First-principles data

LAK run on Ga₂SeSTe in Cc, monoclinic, [010], [001] shear strain component = +4.5% finished: computed VBM–CBM gap = 2.32 eV
r2SCAN+SOC run on Zr2PtSiGe in I4/m finished: volume per atom = 17.3 Å³ per atom
DFT (LDA) run on Zr₆N in P3̄1m, trigonal, uniaxial strain ε = +1% along [112̄0] finished: computed VBM–CBM gap = 0.00 eV
PET-MAD-S 1.6 (machine-learned potential) run on CdAl₈ in I4/mmm, tetragonal finished: elastic stiffness constant C44 = 33.04 GPa, Poisson's ratio (Hill) = 0.341, longitudinal sound velocity v_l (polycrystalline) = 5.787 km/s, aggregate shear-wave velocity V_S = 2.844 km/s, Debye characteristic temperature from elastic data = 372.0 K